{"formula": "ZnHf6N3", "sg": "P2_1/m, monoclinic", "xc": "DFT (r2SCAN)", "ΔEf [eV per atom]": -1.20}
{"formula": "Zr3ON", "sg": "R-3, rhombohedral", "xc": "DFT (r2SCAN)", "ΔEf [eV per atom]": -1.95}